Calculated properties

| Formula | Space group | Theory | Result | experiment |
|---|---|---|---|---|
| BaCo$_{4}$Se$_{4}$ | I4/m, tetragonal | r2SCAN meta-GGA | ΔE$_{f}$ -0.55 eV per atom | - |
| LiFeTiO$_{4}$ | P4$_{1}$22, tetragonal | r2SCAN+U | maximum local magnetic moment 3.80 μB; saturation magnetization 0.00 T; energy advantage of parallel spin alignment over the best alternative arrangement -17 meV per magnetic atom | LiFeTiO4 (spinel, Fd-3m): saturation moment per atom 0.011 μB (not the sample quenched from 1000 C) |
| Fe$_{2}$Ni$_{3}$Pd$_{3}$ | R$\bar{3}$m, rhombohedral | r2SCAN meta-GGA | net magnetic moment μ 1.23 Bohr magnetons per atom | - |
| CsCoMnO$_{4}$ | I$\bar{4}$, tetragonal | GGA-PBE | atomic volume 19.1 Å^3/atom | - |